## formation of N2* and O* from N2O* on the Mo(110) slab with Cp preadsorbed at a surface density of 2.3 nm⁻², in-plane cell area 1.75 nm²
optB88-vdW//rev-vdW-DF2 results
remark: the same calculation in rev-vdW-DF2 missed its lab check on clean surfaces' barriers
reverse activation energy relative to the separately adsorbed products: 2.92 eV
transition-state level on the energy profile, with the gas-phase reactant as zero: -3.33 eV